{"compound": "SrLaZn2Si2", "space_group": "P-3m1", "system": "(11-20) surface, 8.4 Å film", "method": "HSE06 hybrid DFT", "workfunction [eV]": 3.15}